First-principles data

When a surface N atom (bonded to 2 H and Si, and to Mg of the adsorbate; level with the adsorbate-free surface's top heavy atom; one of 2 alike) beside the adsorbed product of the step N-H* + MgCp2 → N-Mg(C5H5)* + CpH on β-Si3N4(0001) with 6.0 NH2 and 6.0 NH per nm² (coverage 0.67 per nm²) is calculated with PBEsol ΔSCF on r2SCAN+rVV10 geometries (remark: its lab check passed, but had no case like this; the product may have lower forms), the N 1s core-level binding energy (CLBE, from the surface's pre-adsorption vacuum level, aligned to one measured peak) is 402.43 eV and the N 1s binding energy shift relative to the substrate peak is 1.88 eV.